Within RPBE, barium orthoplumbate (Ba2PbO4) (space group Pbam, No. 55) (in the Sr2PbO4 lattice) is found to have an electron band mass of 0.48 m_e. K2LiS4V (space group Fddd, No. 70) (+2% biaxial strain parallel to (001)) was studied in PBEsol, where its electron band mass equals 1.63 m_e. Within PBE, Pb4Sn3Te7 (space group C2/m, No. 12) (under uniaxial strain of +2% in the [100] direction) is found to have an electron band mass of 0.13 m_e. Within PBEsol, a sheet of Al5InTe3Se3 (+1% biaxial strain in its plane) is found to have an electron band mass of 0.29 m_e. A freestanding sheet of SnTe2Zn was studied in PBE, where its electron band mass equals 0.32 m_e. BiLi2NbO6 (space group R-3, No. 148) was studied in PBEsol, where its electron band mass equals 0.73 m_e. Within PBEsol, CaMgO2 (space group R-3m, No. 166) (+1% biaxial strain parallel to (11-20)) is found to have an electron band mass of 0.36 m_e. Within PBE, Mg4O8SiSn (space group P3m1, No. 156) (in the Mg4GeSiO8 lattice) is found to have an electron band mass of 0.44 m_e. Li2O5Sn2 (space group Ccc2, No. 37) was studied in PBE+D3(BJ), where its electron band mass equals 0.43 m_e. Within r2SCAN, cesium hexafluoroarsenate (CsAsF6) (space group R-3, No. 148) is found to have an electron band mass of 0.92 m_e. Within LDA, ordered Ga1.5Al0.5O3 (space group R3, No. 146) (+2% biaxial strain parallel to (0001)) is found to have an electron band mass of 0.26 m_e. Within GLLB-SC, tin(II) bromide (SnBr2) (space group Pnma, No. 62) (-3.6% biaxial strain parallel to (001)) is found to have an electron band mass of 0.75 m_e. Within PBE+D3(BJ), Cd2As3I (space group C2/c) (+4.5% biaxial strain in the (001) plane) is found to have an electron band mass of 0.31 m_e. Ge3N2O3 (space group Cmc21, No. 36) was studied in LDA, where its electron band mass equals 0.20 m_e. carbon dioxide (CO2) (space group Fddd, No. 70) was studied in PBE+D3, where its electron band mass equals 0.60 m_e. Within PBEsol, La4Y2O9 (space group C2/m) is found to have an electron band mass of 1.22 m_e. MgZn2O3 (space group P63mc) (at 12 GPa) was studied in PW91, where its electron band mass equals 0.24 m_e. Within PBEsol, NaLiTa2O6 (space group R3) (remark: doubtful) is found to have an electron band mass of 0.83 m_e. Sc2Ge2Te5 (space group P-3m1) (+1% uniaxial strain along [11-20]) was studied in rev-vdW-DF2 (remark: doubtful), where its electron band mass equals 0.46 m_e. manganese phosphorus trisulfide (MnPS3) (space group C2/m, No. 12) (under uniaxial strain of -0.75% in the [010] direction) was studied in LDA, where its electron band mass equals 1.43 m_e. Sc2AlN3 (space group P-3m1) (+2.4% uniaxial strain along [0001]) was studied in PBEsol, where its electron band mass equals 0.31 m_e. Within PBE, O5TiW (space group I4mm, No. 107) (remark: doubtful) is found to have an electron band mass of 0.39 m_e. HfO6Pb2Sn (space group Pmm2, No. 25) (under uniaxial strain of +0.8% in the [100] direction) was studied in PBEsol, where its electron band mass equals 0.33 m_e. InN3ScY (space group C2/m, No. 12) was studied in PBEsol, where its electron band mass equals 0.40 m_e. Cu3NbS2Se2 (space group Cmm2, No. 35) (+0.5% biaxial strain parallel to (001)) was studied in LDA (remark: doubtful), where its electron band mass equals 1.08 m_e. YScGaN3 (space group I4mm) was studied in PBE (remark: doubtful), where its electron band mass equals 0.27 m_e. Within PBEsol, AlGaIn2O6 (space group R3, No. 146) is found to have an electron band mass of 0.22 m_e. Sb2AlGaN4 (space group Pm) was studied in vdW-DF-cx (remark: doubtful), where its electron band mass equals 0.86 m_e. Ge3TiO8 (space group C2/m) (on the lattice of Ge3SiO8) was studied in r2SCAN, where its electron band mass equals 1.52 m_e. Within PBEsol, NaBiHfTiO6 (space group F-43m) (remark: doubtful) is found to have an electron band mass of 0.28 m_e. ordered Mg3P0.5As1.5 (space group R-3m, No. 166) was studied in r2SCAN, where its electron band mass equals 0.30 m_e. AlGa2N3 (space group P3m1, No. 156) (-1.5% biaxial strain parallel to (0001)) was studied in PBEsol, where its electron band mass equals 0.23 m_e.